DFT results

formula, space group, case, theory, result
Ca2Co2SiN, Immm, "biaxially strained by -1.5% in the (010) plane, cell otherwise fixed", DFT (r2SCAN), "density of states within about 0.2 eV of the Fermi level 0.476 states/eV per atom; energy relative to the unstrained cell 5.283 meV/atom; mean in-plane stress, positive in tension -3.411 GPa"
HfTi3C2N2, Pmmm, -1% biaxial strain in the (001) plane, MS2, density of states within about 0.2 eV of the Fermi level 0.258 states/eV per atom
HfCuZn, P-62m, -, WC, density of states within about 0.2 eV of the Fermi level 0.668 states/eV per atom
KMn2F7, Cmmm, -, r²SCAN+rVV10, density of states within about 0.2 eV of the Fermi level 0.070 states/eV per atom; spin polarisation near the Fermi level 100 %; largest spin moment on one atom 3.446 μB
In2AlAs3, I4/mmm, -, r²SCAN+D4, density of states within about 0.2 eV of the Fermi level 0.468 states/eV per atom
YSc2InN, P4/mmm, (100) in-plane biaxial strain of +3%, r²SCAN+rVV10, density of states within about 0.2 eV of the Fermi level 0.531 states/eV per atom
Ga5SiTe4, I4/m, -, vdW-DF3-opt1, density of states within about 0.2 eV of the Fermi level 0.297 states/eV per atom
TaPd6Zn, P4/mmm, P = 3 GPa, DFT (r2SCAN), density of states within about 0.2 eV of the Fermi level 0.357 states/eV per atom